1. BaAcTcN4 (P2_1/m): DFT-r2SCAN 4d orbital population per Tc atom (occupied states) 4.7, barycentre of the filled part of the Tc 4d band referenced to the valence band edge Ev -3.87 eV, 2p orbital population per N atom (occupied states) 4.0, barycentre of the filled part of the N 2p band referenced to the valence band edge Ev -1.77 eV
2. AcRhH6 (R-3m): DFT-r2SCAN 1s orbital population per H atom (occupied states) 1.1, barycentre of the filled part of the H 1s band referenced to the valence band edge Ev -2.54 eV
3. Li2NpN2 (P-3m1): DFT-r2SCAN 6d orbital population per Np atom (occupied states) 1.8, barycentre of the filled part of the Np 6d band referenced to the valence band edge Ev -3.25 eV, 5f orbital population per Np atom (occupied states) 3.9, barycentre of the filled part of the Np 5f band referenced to the valence band edge Ev -0.73 eV, 2p orbital population per N atom (occupied states) 4.1, barycentre of the filled part of the N 2p band referenced to the valence band edge Ev -2.78 eV
4. C12H14Cl2N2Pd (P-1): r2SCAN+rVV10 2p orbital population per C atom (occupied states) 2.9, barycentre of the filled part of the C 2p band referenced to the valence band edge Ev -4.97 eV, 3p orbital population per Cl atom (occupied states) 5.6, barycentre of the filled part of the Cl 3p band referenced to the valence band edge Ev -1.66 eV
5. Sn3TeSe3 (P2_1/m): r2SCAN+rVV10 5s orbital population per Sn atom (occupied states) 1.7, band center ε_5s − EF of occupied Sn states -6.53 eV, 5p orbital population per Sn atom (occupied states) 2.0, 5s orbital population per Te atom (occupied states) 1.8, band center ε_5s − EF of occupied Te states -11.44 eV, 5p orbital population per Te atom (occupied states) 4.3
6. Ag12Au3In (P4/mmm): DFT-r2SCAN 4d orbital population per Ag atom (occupied states) 9.9, band center ε_4d − EF of occupied Ag states -4.81 eV, 5d orbital population per Au atom (occupied states) 9.8, band center ε_5d − EF of occupied Au states -4.29 eV, 5s orbital population per In atom (occupied states) 1.4, band center ε_5s − EF of occupied In states -5.96 eV
7. InCm2SbO7 (Imma): DFT-r2SCAN number of electrons in occupied 5f states per curium atom 7.1, ε_5f − E_VBM (Cm, occupied states) -1.26 eV, 5s orbital population per Sb atom (occupied states) 0.7, barycentre of the filled part of the Sb 5s band referenced to the valence band edge Ev -8.70 eV, 5p orbital population per Sb atom (occupied states) 1.1, barycentre of the filled part of the Sb 5p band referenced to the valence band edge Ev -5.41 eV
8. Ni3PtGe4 (Pm): DFT-r2SCAN 4p orbital population per Ge atom (occupied states) 2.8, band center ε_4p − EF of occupied Ge states -4.29 eV
9. HfAgB (Cmcm): DFT-r2SCAN 5d orbital population per Hf atom (occupied states) 3.1, band center ε_5d − EF of occupied Hf states -2.91 eV, 4d orbital population per Ag atom (occupied states) 9.7, band center ε_4d − EF of occupied Ag states -5.46 eV, 2p orbital population per B atom (occupied states) 2.6, band center ε_2p − EF of occupied B states -4.08 eV
10. montebrasite (LiAl(PO4)(OH)): DFT-r2SCAN 2p orbital population per O atom (occupied states) 5.1, barycentre of the filled part of the O 2p band referenced to the valence band edge Ev -2.91 eV
11. ScCoIn2 (Cmcm): DFT-r2SCAN 5p orbital population per In atom (occupied states) 2.4, band center ε_5p − EF of occupied In states -3.11 eV
12. ScNiPdSi3 (I4/mmm): DFT-r2SCAN 3d orbital population per Sc atom (occupied states) 1.9, band center ε_3d − EF of occupied Sc states -2.24 eV, 3d orbital population per Ni atom (occupied states) 8.9, band center ε_3d − EF of occupied Ni states -3.10 eV, 4d orbital population per Pd atom (occupied states) 9.2, band center ε_4d − EF of occupied Pd states -4.25 eV
13. CeNiSi (I4_1md): DFT-r2SCAN 5d orbital population per Ce atom (occupied states) 2.4, band center ε_5d − EF of occupied Ce states -2.42 eV, 4f orbital population per Ce atom (occupied states) 1.0, band center ε_4f − EF of occupied Ce states -0.61 eV, 3d orbital population per Ni atom (occupied states) 8.8, band center ε_3d − EF of occupied Ni states -2.10 eV
14. NbNiTe5 (Cmcm): r2SCAN+rVV10 5p orbital population per Te atom (occupied states) 4.1, band center ε_5p − EF of occupied Te states -3.13 eV
15. LaIr2 (Fd-3m): DFT-r2SCAN 5d orbital population per La atom (occupied states) 2.2, band center ε_5d − EF of occupied La states -3.09 eV, 4f orbital population per La atom (occupied states) 0.3, band center ε_4f − EF of occupied La states -2.02 eV, 5d orbital population per Ir atom (occupied states) 7.9, band center ε_5d − EF of occupied Ir states -2.71 eV
16. NpAm2N4 (Pbam): DFT-r2SCAN 5f orbital population per Am atom (occupied states) 6.2, band center ε_5f − EF of occupied Am states -0.95 eV, 2p orbital population per N atom (occupied states) 3.7, band center ε_2p − EF of occupied N states -2.84 eV
17. KZnSeF (P6_3mc): DFT-r2SCAN 2p orbital population per F atom (occupied states) 5.8, barycentre of the filled part of the F 2p band referenced to the valence band edge Ev -3.89 eV
18. Au2AgAl (Imm2): DFT-r2SCAN 5d orbital population per Au atom (occupied states) 9.7, band center ε_5d − EF of occupied Au states -5.09 eV, 4d orbital population per Ag atom (occupied states) 9.8, band center ε_4d − EF of occupied Ag states -5.20 eV, 3p orbital population per Al atom (occupied states) 2.5, band center ε_3p − EF of occupied Al states -4.32 eV
19. LaRe4GeSi (Amm2): DFT-r2SCAN 4s orbital population per Ge atom (occupied states) 1.3, band center ε_4s − EF of occupied Ge states -9.01 eV, 4p orbital population per Ge atom (occupied states) 3.0, band center ε_4p − EF of occupied Ge states -3.18 eV, 3p orbital population per Si atom (occupied states) 2.9, band center ε_3p − EF of occupied Si states -3.36 eV
20. Na2BiAcF8 (Pmmm): DFT-r2SCAN 6s orbital population per Bi atom (occupied states) 1.9, barycentre of the filled part of the Bi 6s band referenced to the valence band edge Ev -7.09 eV, 6p orbital population per Bi atom (occupied states) 0.9, barycentre of the filled part of the Bi 6p band referenced to the valence band edge Ev -3.84 eV, 6d orbital population per Ac atom (occupied states) 0.8, barycentre of the filled part of the Ac 6d band referenced to the valence band edge Ev -3.13 eV
21. Ti5Al2Sn (I4/mcm): DFT-r2SCAN 5p orbital population per Sn atom (occupied states) 3.2, band center ε_5p − EF of occupied Sn states -2.96 eV
22. CoIr5 (P-62m): DFT-r2SCAN 3d orbital population per Co atom (occupied states) 7.6, band center ε_3d − EF of occupied Co states -2.87 eV, 5d orbital population per Ir atom (occupied states) 7.9, band center ε_5d − EF of occupied Ir states -4.04 eV
23. CmH2Cl (P-3m1): r2SCAN+rVV10 number of electrons in occupied 6d states per curium atom 1.9, number of electrons in occupied 5f states per curium atom 7.1, ε_5f − E_VBM (Cm, occupied states) -2.74 eV, 1s orbital population per H atom (occupied states) 1.1, barycentre of the filled part of the H 1s band referenced to the valence band edge Ev -3.52 eV, 3p orbital population per Cl atom (occupied states) 5.3
24. Nb2S2IBr (Imm2): r2SCAN+rVV10 4p orbital population per Br atom (occupied states) 5.3, barycentre of the filled part of the Br 4p band referenced to the valence band edge Ev -4.22 eV
25. CoRu3 (P-6m2): DFT-r2SCAN 3d orbital population per Co atom (occupied states) 7.7, band center ε_3d − EF of occupied Co states -2.55 eV, 4d orbital population per Ru atom (occupied states) 7.2, band center ε_4d − EF of occupied Ru states -3.30 eV
26. CaZr4Se8 (R-3m): r2SCAN+rVV10 4d orbital population per Zr atom (occupied states) 2.8, 4p orbital population per Se atom (occupied states) 4.6, band center ε_4p − EF of occupied Se states -3.67 eV
27. SrCaCuSb2 (Cmc21): r2SCAN+rVV10 3d orbital population per Cu atom (occupied states) 9.8, band center ε_3d − EF of occupied Cu states -2.54 eV, 5s orbital population per Sb atom (occupied states) 1.8, band center ε_5s − EF of occupied Sb states -8.77 eV, 5p orbital population per Sb atom (occupied states) 4.6, band center ε_5p − EF of occupied Sb states -1.76 eV
28. Ag3SnSb (P21/m): DFT-r2SCAN 5s orbital population per Sb atom (occupied states) 1.9, band center ε_5s − EF of occupied Sb states -9.30 eV, 5p orbital population per Sb atom (occupied states) 3.6, band center ε_5p − EF of occupied Sb states -3.03 eV
29. KCd2Cl5 (Cmcm): r2SCAN+rVV10 3p orbital population per K atom (occupied states) 6.0, barycentre of the filled part of the K 3p band referenced to the valence band edge Ev -11.64 eV, 4d orbital population per Cd atom (occupied states) 10, barycentre of the filled part of the Cd 4d band referenced to the valence band edge Ev -6.88 eV, 3p orbital population per Cl atom (occupied states) 5.7, barycentre of the filled part of the Cl 3p band referenced to the valence band edge Ev -1.66 eV
30. CaInGa (P-6m2): DFT-r2SCAN 4p orbital population per Ga atom (occupied states) 2.6, band center ε_4p − EF of occupied Ga states -2.88 eV
31. C12H8Cl6O2 (P-1): r2SCAN+rVV10 2p orbital population per C atom (occupied states) 2.6, barycentre of the filled part of the C 2p band referenced to the valence band edge Ev -5.10 eV, 1s orbital population per H atom (occupied states) 0.7, barycentre of the filled part of the H 1s band referenced to the valence band edge Ev -5.23 eV, 2p orbital population per O atom (occupied states) 4.4, barycentre of the filled part of the O 2p band referenced to the valence band edge Ev -3.50 eV
32. SrCu3As2 (C2/m): DFT-r2SCAN 3d orbital population per Cu atom (occupied states) 9.8, band center ε_3d − EF of occupied Cu states -3.11 eV, 4s orbital population per As atom (occupied states) 1.7, band center ε_4s − EF of occupied As states -11.37 eV, 4p orbital population per As atom (occupied states) 4.3, band center ε_4p − EF of occupied As states -3.46 eV